With HSE06, we obtain for a lanthanum-for-zirconium substitution (LaZr) in ordered Hf₀.₅Zr₀.₅O₂ in Pc (polar orthorhombic phase, Hf and Zr in alternate (001) planes, charge +2, spin 3/2, about C1 symmetry, nucleus: O with 2 Zr at 2.16 to 2.20 Å, 1 Hf at 2.25 Å and 1 O at 2.30 Å, with the most spin) (remark: a lower, rearranged state exists; the ground state is unsure; the defect's images may have set the spin's place) an isotropic hyperfine interaction with the oxygen-17 nucleus of -19.1 MHz, an anisotropic part b of the ¹⁷O hyperfine interaction (A∥ = a_iso + 2b) of -31.8 MHz, a ¹⁷O quadrupole coupling constant of -9.46 MHz, an asymmetry parameter of the electric-field-gradient (EFG) tensor of 0.07, an atomic spin population (Voronoi partitioning) of 0.620 electrons and a s contribution to the site's PAW-sphere spin magnetisation of 0.011 electrons.

With r²SCAN+rVV10, we obtain for a monolayer of PtSe₂ atop a polar Ga₂S₃ monolayer isostructural with α-In₂Se₃ (1×1 polar layer strained to the 1×1 PtSe₂ lattice, with its polarization and tetrahedrally coordinated side toward the overlayer) (remark: not checked against measurements) an E_b of 16.64 meV/Å^2, an interlayer spacing d (between the facing atomic planes) of 3.090 angstrom, an electrostatic potential difference (top vacuum minus bottom vacuum) of 1.342 V and a charge transfer in electrons from the polar layer to PtSe₂ of 4.34 ×10¹² cm⁻².

Calculations on an O atom (bonded to 4 In; 3.92 Å from the defect) at interstitial H (charge -1; as H on metal; nearest metals In at 1.8 Å, In at 2.0 Å, In at 2.5 Å, In at 3.3 Å and In at 3.7 Å) in amorphous In₂O₃ with r2SCAN (remark: such values missed their lab check; a learned potential made the glass; usually not the lowest form at this charge) yield a NQCC C_Q for ¹⁷O of -2.64 MHz and an EFG tensor asymmetry of 0.65.

With r2SCAN, we obtain for Ge on Si's site next to a vacancy of O in α-quartz SiO2 in P3221 (charge +2, atom: O with 3 Si at 1.77 to 1.82 Å, 1.8 Å from the defect) a ground-state q_Bader(O) of -1.67 e and a Δq_Bader(O) relative to the pristine bulk of -0.04 e.

With r²SCAN+rVV10, we obtain for the reaction MoOF4 → MoOF3* + F* at a full inhibitor layer of (dimethylamino)trimethylsilane (bound by SiMe3(NMe2) → SiC5H14N* + ½ H2; 2.0 per nm²) on clean (110) surface of molybdenum (simulation cell cross-section 1.54 nm²) (remark: the inhibitors move aside, over an unknown barrier) a Bader partial charge on the reacting F atom in the transition-state structure of -0.76 e.

With rev-vdW-DF2, we obtain for C diffusion toward the bulk at the Ru(0001) surface (1.7 × 10¹⁴ C atoms/cm², migration from the most favorable site no deeper than 2.15 Å to the most favorable one 2.15–4.3 Å deep) an energy barrier for the entire pathway, neglecting zero-point vibrational energy of 2.50 eV, a shift in activation energy due to zero-point vibrations of 0.01 eV and a rate prefactor ν at 300 °C of 6.4e+12 s⁻¹.

With DD-r²SCAN, we obtain for Al on Sn's site next to a vacancy of O in rutile SnO2 in P42/mnm (in its lowest form at each charge) (remark: the supercell may bias an open shell's anisotropy; not checked against measurements) a lowest of the three principal elastic dipole components, charge +2, Fermi level pinned to the VBM (positive = lattice dilation) of -22.5 eV, an intermediate principal value of the elastic dipole tensor (positive = expansive) for charge state +2, Fermi level at the VBM of -6.3 eV and a maximum eigenvalue of the elastic dipole tensor P_ij for q = +2 and E_F = E_VBM (positive = expansive) of 8.9 eV.

Calculations on anatase-type TiO₂ with Ti-site co-doping by 4 In and 4 Sb per 8 formula units (lowest-energy arrangement identified, zero stress, space group I-4m2, ideal anatase cell setting with a ≤ b) with LDA (remark: not checked against measurements) yield a lattice parameter a of 3.935 angstrom, a cell parameter along the b axis of 3.935 angstrom, a cell length c of 10.509 angstrom and a unit-cell volume per formula unit (V/Z) of 40.68 Å³.